{"compound": "pristine p(2×2)-reconstructed Ge(100) with buckled dimers", "system": "surface Ge atom (bonded to 3 Ge, and to Si of the adsorbate; 0.4 Å below the adsorbate-free surface's top heavy atom; one of 2 alike) beside reacted Si2H6 (split into 2 × SiH3 (on Ge)), coverage 0.78 per nm²", "method": "r2SCAN on r2SCAN+rVV10 geometries", "remark": "other products may be lower", "Bader charge of Ge (ground state) [e]": -0.16, "Bader charge of Ge (with the core hole, counting its charge) [e]": -0.66, "range of the initial-state Ge 3d5/2 shifts over the like atoms (highest less lowest) [eV]": 0.21}
{"compound": "tetragonal germanium dioxide", "system": "W_Ge, charge +2, atom: Ge with 6 O at 1.84 to 1.95 Å, 3.0 Å from the defect", "method": "DFT (r2SCAN)", "Bader charge of Ge (ground state) [e]": 2.59, "change in the Bader charge of Ge (from the perfect crystal) [e]": 0.01}
{"compound": "OH/H-terminated Si0.5Ge0.5(100) (OH on Si and H on Ge of each dimer, alternating sides along the row)", "system": "surface Ge atom (bonded to H and 2 Ge, and to C of the adsorbate; 1.4 Å below the adsorbate-free surface's top heavy atom) beside reacted acetylacetone (enol) (inserted into a surface Ge-Si bond), coverage 0.82 per nm²", "method": "r2SCAN on r2SCAN+rVV10 geometries", "remark": "one random arrangement of the alloy; other products may be lower", "Bader charge of Ge (ground state) [e]": 0.62, "Bader charge of Ge (with the core hole, counting its charge) [e]": 0.37}
{"compound": "GaN (gallium nitride)", "space_group": "P6_3mc, #186", "system": "Ge substituting for N at the I2 intrinsic stacking fault on (0001), charge -1", "method": "DFT (r2SCAN)", "Bader charge of Ge (on the site nearest the fault plane) [e]": -0.77, "distance from Ge to its nearest atom (on the site nearest the fault plane) [Å]": 2.208, "Bader charge of Ge (far from the fault) [e]": -0.81, "distance from Ge to its nearest atom (far from the fault) [Å]": 2.21}